Simulation summary

Crystal; Symmetry; Case; Method; Computed Eg after Li filling [eV]
CuNiF7; P-1, no. 2; element: Li; DFT (r2SCAN); 0.43